Simulation summary

* IrLuSi [Pnma]: r2SCAN energy of formation -1.18 eV/atom
* CsLaSe2 [R-3m]: r2SCAN+rVV10 calculated least direct gap 2.74 eV
* MgWO4·2H2O [P21/c]: r2SCAN calculated least direct gap 5.62 eV
* BaRhPb [P4/nmm], (001) surface: PBE surface energy 0.18 J/m2